Simulation summary

AlKSiS4 (I-4, #82); r2SCAN+rVV10; abs(C_Q) for Al: 2.59 MHz; highest Al NQR frequency: 0.777 MHz; Si-site V_zz: 2.32 ×10²¹ V/m²; asymmetry parameter of the electric field gradient at Si: 0.00; S-site V_zz: 12.1 ×10²¹ V/m²; asymmetry parameter of the electric field gradient at S: 0.47
AgLaCa2F8 (I4/mmm, #139); r²SCAN; Ca–F nearest-neighbor distance: 2.38 Å; La–F nearest-neighbor distance: 2.42 Å; Ag–F nearest-neighbor distance: 2.52 Å
SmLi3S3 (R-3, #148); r²SCAN; formation energy per atom: -1.82 eV atom⁻¹
Np2CmO6 (C2, #5); r2SCAN+U; formation energy per atom: -3.53 eV atom⁻¹
MnTi (Pm-3m, #221); r²SCAN; formation energy per atom: -0.12 eV atom⁻¹
IrRh5Cr2 (Amm2, #38); r²SCAN; max. atomic-sphere spin moment m_s: 2.49 μB
ordered Mg0.8Cd0.2Se (P3m1, #156); r2SCAN+rVV10 shifted to the HSE06 gap; calculated blueshift of the absorption onset from the bandgap: 0.02 eV; photon energy hν at the 10 per micron onset of direct absorption: 4.32 eV; α at 589 nm (direct transitions only): 0.00 per μm; ideal solar conversion efficiency of a 0.5 micron thick PV cell without phonon-assisted absorption: 9.0 %
Heusler InPd2Lu; r²SCAN; bulk modulus B_0: 124 GPa
Cr2MnTl2Te6 (C2/m, #12); r2SCAN+rVV10; DOS at E_F with SOC: 0.37 per eV per atom
Pd2SmGe2 (I4/mmm, #139); r²SCAN; formation energy per atom: -0.87 eV atom⁻¹
BiAgCa (P63/mmc, #194); r2SCAN+rVV10; solar absorptance at zero transmittance: 51 %; luminous transmittance of a 10 nm thick film: 12 %; spectral extent of optical hyperbolicity: 0.00 eV; mean imaginary dielectric constant ε₂ due to interband transitions at wavelengths of 800 to 2500 nm: 7.0
CoPa2C2 (I4/mmm, #139); r²SCAN; electron occupation of the 6d subshell per protactinium atom: 2.8; electron occupation of the 5f subshell per protactinium atom: 1.5; protactinium 5f band centre (filled states only, Fermi level at zero): -1.76 eV; electron occupation of the 3d subshell per cobalt atom: 7.7; cobalt 3d band centre (filled states only, Fermi level at zero): -2.20 eV; electron occupation of the 2p subshell per carbon atom: 3.0